crystal, symmetry, theory, result
intermetallic BaIr2Sn2, "I4/mmm, tetragonal", r2SCAN, free-carrier plasma frequency 3.46 eV; square root of the mean-square Fermi velocity 6.51 ×10⁵ m/s; resistivity–mean free path product (ρλ) 28.5 ×10⁻¹⁶ Ω m²; lowest Drude plasma frequency 2.80 eV; maximum plasma energy ħω_p 4.49 eV; electrical resistivity times electron mean free path (ρ·λ) for transport along the best axis 20.2 ×10⁻¹⁶ Ω m²
potassium sodium tantalum telluride K2NaTaTe4, "I-42m, tetragonal", r2SCAN+rVV10, ⟨V_Bader⟩(K) 22.7 Å3; ⟨V_Bader⟩(Na) 11.2 Å3; ⟨V_Bader⟩(Ta) 18.6 Å3; ⟨V_Bader⟩(Te) 52.0 Å3
calcium rhodium gallium silicide CaRh2GaSi, "P4/nmm, tetragonal", r2SCAN, closest Rh–Si contact distance 2.36 Å; closest Rh–Ga contact distance 2.52 Å; closest Ca–Rh contact distance 3.12 Å
Sc8C3O3N, "R-3m, rhombohedral", r2SCAN, ρλ figure of merit along the worst transport axis 32.4 ×10⁻¹⁶ Ω m²
K2LiTiBr6, P21/c, r2SCAN+U+rVV10, EFG Vzz (K) 0.56 ×10²¹ V/m²; EFG asymmetry (K) 0.77; magnitude of the K quadrupole coupling constant 0.815 MHz; highest K NQR frequency 0.446 MHz; EFG Vzz (Li) -0.019 ×10²¹ V/m²; EFG asymmetry (Li) 0.30
C16H10F4O2S2, "C2/c, monoclinic", r2SCAN+rVV10, magnitude of the S quadrupole coupling constant 26.0 MHz; highest S NQR frequency 13.5 MHz
intermetallic Sr2PtZn3Al4, "P-4m2, tetragonal", r2SCAN, free-carrier plasma frequency 5.29 eV; square root of the mean-square Fermi velocity 7.22 ×10⁵ m/s; resistivity–mean free path product (ρλ) 13.1 ×10⁻¹⁶ Ω m²; lowest Drude plasma frequency 4.11 eV; maximum plasma energy ħω_p 5.80 eV; electrical resistivity times electron mean free path (ρ·λ) for transport along the best axis 10.8 ×10⁻¹⁶ Ω m²
intermetallic La4Ag3In, "R-3m, rhombohedral", r2SCAN, reflectance at 450 nm 49 %; reflectance at 550 nm 54 %; reflectance at 633 nm 52 %; reflectance at 650 nm 53 %